GGA-PBE run on rhombohedral ScBiFe2O6 (R3), without spin polarization finished: density of states within about 0.2 eV of the Fermi level = 0.940 states/eV per atom